Computed values

At the PET-MAD-S 1.6 (machine-learned potential) level, TiNbCAs (space group P-3m1, No. 164) (remark: without LO-TO splitting) shows an ω_max(Γ) of 557 cm-1.